Simulation summary

compound  symmetry  method  remark  mixing enthalpy with respect to Pm3̄m VRu and Pm3̄m ZrRu [meV per atom]
Ru₂VZr  P4/mmm  RPA@PBEsol  doubtful: it includes the strain energy of another functional's geometry  70.44